Simulation summary

the gas-phase reaction HfCpH3 → HfCpH2 + H; a collision-limit estimate on r2SCAN-D4//PBE0-D3(BJ) (remark: not checked against measurements); log10 of the upper limit to the high-pressure-limit rate constant (s⁻¹) at 200 °C -18.7; log10 of the upper limit to the high-pressure-limit rate constant (s⁻¹) at 300 °C -12.4; log10 of the upper limit to the high-pressure-limit rate constant (s⁻¹) at 400 °C -8.1
H_i near the o-HfO₂(100)/a-SiO₂ interface, 6.4 Å into the amorphous SiO2 from interface 1, bonded to 1 O at charge +1, bonded to 1 Si at charge -1, Fermi level at the VBM of orthorhombic HfO2, against H2 molecules; HISS (remark: one site in one model; the H stays a proton, with its electrons on the stack's own atoms; not checked against measurements); defect formation energy in charge state 0 2.38 eV
bare Ge(100) in the p(2×2) buckled-dimer reconstruction, Cl atom (in Cl2Ge; bonded to Ge, and to Ge of the surface; one of 2 alike) of reacted GeCl4 (split into Cl2Ge (on Ge) and 2 × Cl (on Ge)), coverage = 0.78/nm2; PBEsol ΔSCF on r2SCAN+rVV10 geometries (remark: its lab check passed, but had no case like this; other products may be lower); Cl 2p3/2 core ionization energy (relative to the vacuum level of the surface with no adsorbate, calibrated using one experimental peak) 203.74 eV
zinc-blende GaAs [F-43m], Si on Ga's site next to a vacancy of Ga, in its lowest form at each charge; r2SCAN (remark: the spin is unsure); (0/-) CTL above the VBM 0.16 eV; pressure coefficient of ε(0/-1) − EV -7 meV/GPa; pressure coefficient of EC − ε(0/-1) 118 meV/GPa
amorphous Ga-Zn oxide (Ga:Zn = 5:1), O atom (bonded to 3 Ga at 1.84 to 1.93 Å) (the lower in coupling of 2 such), defect-free, quenched sample 3; r2SCAN with semicore states (remark: such values missed their lab check; a learned potential made the glass); ¹⁷O C_Q 5.97 MHz
the aqueous oxidation of the Ge-Si bond of GeH(SiH3)2-SiH3 (a cluster model of SiGe) by H2O2 with F⁻, 3 further explicit waters, etchant at 1 mol/L, its parts already together, multistep oxidation; ωB97M-V/C-PCM//B3LYP-D4 (remark: this method missed its lab check; ωB97M-V's barriers for Ge and SiGe are far above those from measured etch rates); overall free-energy barrier ΔG‡ (25 °C, largest climb from the reactants or any earlier minimum) 95.8 kJ/mol; decadic logarithm of the Eyring–Polanyi rate per bond in s⁻¹ at 25 °C with the pre-formed etchant complex at 1 mol dm⁻³ -4.0
N₂H₄* dissociation to NH₂NH* + H* on NH/Ru(101̄5) with 8.9 NH species/nm², cell cross-section 1.35 nm^2; RPBE//rev-vdW-DF2 (remark: any barrier to entering the layer is left out); Ea,app (from the gas-phase reactant) 1.04 eV
amorphous HfO2 with 6.7 OH per nm², reaction O-TiCl3* + H2O → O-TiCl2(OH)* + HCl (co-reactant's ligand exchange; following O-H* + TiCl4 → O-TiCl3* + HCl; the grafted Ti is bonded to one O and one OH of the surface), 1.19 nm² cell; r2SCAN+rVV10 (remark: one patch of a glass that a learned potential made); length of the new titanium–oxygen bond in the reaction product 1.98 angstrom